Calculated properties

We ran GGA-PBE on In4Sb3As (space group I-42m, tetragonal) (remark: doubtful: the cell and its end members may not have kept one structure) and found that its energy of mixing from InSb and InAs in the I-4m2 structure is 3.976 meV/atom.